Calculated properties

- polar orthorhombic (Pca21) HfO2 with Zr on 50% of the cation sites, with the dopants filling adjacent cation planes in turn, normal to the polar phase's c axis, stress-free, Hf16Zr16O64 cell, uniform polarization reversal through the tetragonal structure: r²SCAN+rVV10 (remark: this method missed its lab check; real films switch at far lower fields) intrinsic coercive field from the path's steepest slope (forward) 14.8 MV/cm, intrinsic coercive field from the path's steepest slope (backward) 14.7 MV/cm